Si atom jump along Si(0)–Si(2+)–O (entry 20, d(Si–Si) = 2.36 Å, θ(Si–O–Si) = 139°) in Si(001)/SiO₂ interface model A by r2SCAN (CP2K, on a learned potential's structure, mesh: 2) → formation energy relative to the atom in crystalline Si 4.65 eV